DFT results

Q: What does DFT (r2SCAN) give for the (11-20) surface of TlNiGaF6 [P312] (7.8 Å film)?
A: The electron affinity is 4.2 eV.

Task: estimate the hybrid DFT (HSE06) result for Rh15Ir2Pt19 [Cm] (dopants on nearby sites) (remark: doubtful: it includes the strain energy of another functional's geometry).
Answer: interaction energy of the pair (negative for attraction) -0.088 eV

Task: estimate the DFT (r2SCAN) result for the (11-20) surface of CaZnAsH [R-3m] (4.1 Å film).
Answer: electron affinity 2.5 eV

Q: What does DFT-PBEsol give for Mo4C3 [R3m]?
A: The bulk modulus is 322 GPa.

Q: What does DFT (r2SCAN) give for Hf at the Ca position in CaCo5 [P6/mmm] (1 of 6 replaced)?
A: The lattice constant a is 4.977 Å, the lattice constant c is 3.871 Å, the mean distance from the doped site to its 18 nearest neighbours is 2.995 Å and the change in volume per atom is -1.605 %.

Task: estimate the DFT (r2SCAN) result for Hf2As [P31m].
Answer: lattice constant a 7.255 Å and lattice constant c 3.762 Å

Task: estimate the DFT (r2SCAN) result for La6Hf2Sc [Immm].
Answer: formation energy 0.2 eV/atom

Task: estimate the DFT-PBEsol result for the (11-20) facet of In4AlN2As3 [R3m] (slab thickness = 3.9 Å).
Answer: surface energy 0.4 J/m2

Q: What does DFT-PBEsol give for MoCoGa [I4mm]?
A: The density of states within about 0.4 eV of the Fermi level is 0.691 states/eV per atom, the spin polarisation near the Fermi level is 5.50 % and the largest spin moment on one atom is 0.230 μB.

Q: What does N12 give for Sr2Al2O5 [Ima2] (remark: doubtful)?
A: The hole mass (harmonic mean over directions) is 1.483 m_e.

Q: What does hybrid DFT (HSE06) give for P at the Te position in ordered YTe0.5S0.5 [R3m] (1 of 13 replaced) (remark: doubtful: it includes the strain energy of another functional's geometry)?
A: The substitution energy is 0.1 eV.

Task: estimate the DFT-PBEsol result for Y2Sb4O8BrCl [I4/mmm].
Answer: static dielectric constant 36

Task: estimate the DFT (r2SCAN) result for La at the Sr position in BaSrZnAl [R3m] (1 of 7 replaced).
Answer: substitution energy 0.0 eV

Q: What does DFT (r2SCAN) give for a neutral Hf-on-Cu antisite in KCuHfS3 [Cmcm] (36-atom cell)?
A: The mean outward shift of the defect site's first shell of neighbours is 0.120 Å and the largest shift of a host atom is 0.194 Å.

Task: estimate the OFR2 result for neutral interstitial Li in K3CrO8 [I-42m] (24-atom supercell, elemental reference states) (remark: doubtful: it includes the strain energy of another functional's geometry).
Answer: formation energy -0.7 eV

Q: What does MS-B86bl give for the (110) facet of TaWMoSi6 [I4mm] (slab thickness = 9.1 Å) (remark: doubtful)?
A: The density of states within about 0.2 eV of the Fermi level is 0.484 states/eV per atom.

Q: What does DFT (LDA) give for the (010) facet of Cu2SiS3 [Fdd2] (slab thickness = 5.5 Å) (remark: doubtful: the result may owe much to the strain of another method's geometry)?
A: The electron affinity is 5.1 eV.

Task: estimate the AM05 result for Hg at the B position in K2LiBO3 [C2] (1 of 4 replaced).
Answer: theoretical widest gap near the Fermi level 2.860 eV and theoretical gap between filled and empty levels 0.120 eV

Q: What does DFT-PBEsol give for the (0001) surface of Pt3Al2 [P63/mmc] (6.5 Å film)?
A: The work function is 4.9 eV.

Q: What does hybrid DFT (HSE06) give for a neutral Te-on-Sc antisite in Sc2SbTe [R-3m] (28-atom cell, from the pure elements) (remark: doubtful: it includes the strain energy of another functional's geometry)?
A: The formation energy is 2.9 eV.

Q: What does r2SCAN+rVV10+SOC give for Sn at the As position (5-fold site) in LaIrPdAs2 [P4/nmm] (1 of 16 replaced) (remark: doubtful: the differences between the cells may be largely numerical noise or rounding)?
A: The density of states within about 0.4 eV of the Fermi level is 0.430 states/eV per atom.

Task: estimate the DFT (r2SCAN) result for Ca2Cu3Zn [P6_3/mmc].
Answer: lattice constant a 5.362 Å, lattice constant c 8.513 Å, density 5.267 g/cm³, mean distance to the nearest neighbour 2.766 Å and shortest distance between two atoms 2.619 Å

Task: estimate the DFT (r2SCAN) result for the (010) facet of Ag2H2F5 [Immm] (slab thickness = 9.6 Å).
Answer: density of states within about 0.2 eV of the Fermi level 0.563 states/eV per atom

Q: What does DFT-PBEsol give for Ta3NbCo8Al4 [Pm-3m]?
A: The magnetic moment is 0.5 μB/atom.